Ag2CuMg in I4/mmm, tetragonal, biaxially strained by +2.4% in the (110) plane / r2SCAN meta-GGA / volume 16 Å^3/atom
AgHf2Ni in Fm-3m, cubic / DFT (PBEsol) / lowest Γ-point phonon frequency excluding acoustic modes (imaginary reported as negative) 63.31 cm-1
F6Mg2Sr in P-31m, trigonal / vdW-DF3-opt2 / shear modulus (VRH average) 32.61 GPa / aggregate Young's modulus Y (VRH) 84.73 GPa / elastic stiffness c11 121.3 GPa / elastic stiffness c12 53.40 GPa / elastic stiffness c13 51.45 GPa
CGe4Si3 in Pm, monoclinic, biaxially strained by -3.6% in the (100) plane / r2SCAN meta-GGA / unit cell dimension a 6.552 angstrom / length of lattice vector b 3.597 angstrom / lattice parameter c 6.290 angstrom / density 4.558 g cm⁻³ / average nearest-neighbor distance 2.163 angstrom / shortest Si–neighbor distance in the first coordination shell 1.991 angstrom
Al2N5Sc2Y in R3m, rhombohedral, biaxially strained by +1.5% in the (0001) plane / DFT (PBEsol) / calculated lowest direct bandgap 1.181 eV
Cu2GaFeTe4 in I-4 / MACE-MPA-0 (machine-learned potential) / enthalpy of formation -0.1 eV/atom
HfPdAl2 in P4/mmm, on the lattice of HfPdGa2 / r2SCAN meta-GGA / electron-phonon resistivity at 300 K 12 μΩ·cm
orthorhombic CsPbBr3 in Pnma, +1.6% uniaxial strain along [001] / HISS / calculated bandgap energy 4.0 eV
Mg2TeS in Cm / DFT-LDA (remark: doubtful: it includes the strain energy of another functional's geometry) / formation energy referenced to the R-3m phases of MgTe and MgS 52.21 meV/atom
NiRuV in P-6m2, hexagonal / RPA@r²SCAN / enthalpy of formation -0.1 eV/atom
SrNi3Si2 in P6/mmm / DFT (PBEsol) / elastic stiffness c33 245.7 GPa / elastic stiffness c44 86.79 GPa / directionally averaged bare plasma frequency 5.158 eV / free-carrier plasma energy in the ab plane 4.075 eV / intraband plasma energy for polarisation parallel to the c axis 6.826 eV / orientation-averaged ρλ product 9.705 10⁻¹⁶ Ω m²
Al2GaIn3P6 in P3m1, trigonal / r2SCAN meta-GGA / density 3.930 g cm⁻³ / average nearest-neighbor distance 2.425 angstrom / unit cell dimension a 4.008 angstrom / lattice parameter c 19.86 angstrom / average P-site bond length (4 nearest neighbors) 2.466 angstrom
Te4TiZr in P2/m, monoclinic, (100) plane strained biaxially by +2.4%, remaining dimensions unchanged / r²SCAN+D3(BJ) / average nearest-neighbor distance 2.825 angstrom / shortest Te–neighbor distance in the first coordination shell 2.808 angstrom / longest Te–X distance (X = first-shell neighbor) 2.902 angstrom
AlNiPtTi in F-43m, cubic / HSE06 hybrid DFT / near-Fermi-level density of states (DOS, window half-width ≈ 0.2 eV) 0.585 states/eV per atom / Fermi velocity averaged over the Fermi surface 4.093 10⁵ m/s
palladium selenite (PdSeO3) in P2_1/m, monoclinic, biaxially strained by -2.4% in the (001) plane / r²SCAN+rVV10 / longest Pd–X distance (X = first-shell neighbor) 2.023 angstrom
Br3Cd in C2, monoclinic / HSE12 / volume 42 Å^3/atom
NaIn2GaCl4 in P2/m / GW (G0W0 from r²SCAN) / calculated lowest direct bandgap 2.693 eV
CdPbTeO6 in P312 / HSE06 hybrid DFT / lowest Γ-point phonon frequency excluding acoustic modes (imaginary reported as negative) 79.15 cm-1
As4BaGe4Sr in P2/m, monoclinic, in the BaSrGe4P4 lattice / r²SCAN+rVV10 / lowest Γ-point phonon frequency excluding acoustic modes (imaginary reported as negative) 68.79 cm-1
ScGa2AlN4 in P-42m, -2.4% biaxial strain in the (100) plane, other dimensions held / DFT (PBEsol) / strain-induced change in total energy 17.97 meV/atom / mean in-plane stress (negative in compression) -10.09 GPa
Al2Ge2O7 in C2/m, monoclinic / M11 / calculated bandgap energy 11.8 eV
In4SbSn in P4/mmm, tetragonal / MS-PBEl / near-Fermi-level density of states (DOS, window half-width ≈ 0.2 eV) 0.499 states/eV per atom
NiPt5Ti in P4/mmm, tetragonal / WC (remark: doubtful: it includes the strain energy of another functional's geometry) / enthalpy of formation -0.3 eV/atom
AuCdCuGeS3Te in P1, triclinic, external pressure of 2 GPa / MACE-MPA-0 (machine-learned potential) (remark: without LO-TO splitting) / highest optical phonon frequency at Γ 319 cm-1